Simulation summary

## Ir [#225], bromine atoms randomly occupying iridium lattice sites, N_defects/N_sites = 5.8/100
GGA-PBEsol results
atomic RMSD from ideal lattice sites: 0.10 angstrom
maximum principal strain of any cell against the equal-volume ideal crystal, uncertainty up to 2 percentage points: 0.1 %

## wurtzite GaN [P63mc], interstitial Ta, net spin 1 μB at charge +2 and 0 μB at charge +1, in a metastable form at charge +1
DD-r2SCAN results
remark: the same atoms are lower as another defect; a lower electronic state was found
mass-weighted structural difference ΔQ = (Σ mi ΔR_i²)^½ between charge states +2 and +1: 6.09 amu^½ Å
largest atomic displacement between the +2 and +1 charge states: 0.56 angstrom